Computed values

- monoclinic Cu5 O10 V2 (space group P2_1/c): r2SCAN+U largest spin magnetic moment in an atom-centered sphere 0.70 μB, energy change from the most favourable altermagnetic order to the most favourable competing order -1.3 meV per magnetic atom
- orthorhombic La3 Mo1 O7 (space group Cmcm): r2SCAN+U largest spin magnetic moment in an atom-centered sphere 0.55 μB, energy change from the most favourable altermagnetic order to the most favourable competing order -0.5 meV per magnetic atom
- rhombohedral Cr3 Li3 O8 Ti1 (space group R-3m): r2SCAN+U largest spin magnetic moment in an atom-centered sphere 2.43 μB
- UMoB4 (space group Cmmm): DFT (r2SCAN) largest spin magnetic moment in an atom-centered sphere 1.49 μB
- Cr6AlGe (space group Pm-3): DFT (r2SCAN) largest spin magnetic moment in an atom-centered sphere 2.23 μB
- monoclinic Al1 Mn5 (space group C2/m): DFT (r2SCAN) largest spin magnetic moment in an atom-centered sphere 3.72 μB
- hexagonal C1 Cr1 Ga1 V1 (space group P-6m2): DFT (r2SCAN) largest spin magnetic moment in an atom-centered sphere 1.54 μB, energy change from the most favourable altermagnetic order to the most favourable competing order -125 meV per magnetic atom
- NiMnO2(OH) (space group Cmc21): r2SCAN+U largest spin magnetic moment in an atom-centered sphere 3.30 μB, energy change from the most favourable altermagnetic order to the most favourable competing order -14 meV per magnetic atom
- ScMn6Ga6 (space group Imm2): DFT (r2SCAN) largest spin magnetic moment in an atom-centered sphere 3.27 μB, energy change from the most favourable altermagnetic order to the most favourable competing order -63 meV per magnetic atom
- MnCu6Zn2 (space group C2/m): DFT (r2SCAN) largest spin magnetic moment in an atom-centered sphere 3.82 μB
- Mn2FeAlC (space group P4/mmm): DFT (r2SCAN) largest spin magnetic moment in an atom-centered sphere 2.82 μB
- trigonal Cd1 Cl6 Cr1 K1 (space group P-31c): r2SCAN+U+rVV10 largest spin magnetic moment in an atom-centered sphere 2.75 μB
- cubic Fe1 Ge1 Ir1 Ti1 (space group F-43m): DFT (r2SCAN) largest spin magnetic moment in an atom-centered sphere 2.08 μB
- hexagonal Hf1 V2 (space group P6_3/mmc): DFT (r2SCAN) largest spin magnetic moment in an atom-centered sphere 1.57 μB, energy change from the most favourable altermagnetic order to the most favourable competing order -15 meV per magnetic atom
- monoclinic Cu1 F5 Mg1 (space group P2_1/c): DFT (r2SCAN) largest spin magnetic moment in an atom-centered sphere 1.21 μB, energy change from the most favourable altermagnetic order to the most favourable competing order -4.2 meV per magnetic atom
- Mo8Fe (space group I4/mmm): DFT (r2SCAN) largest spin magnetic moment in an atom-centered sphere 2.93 μB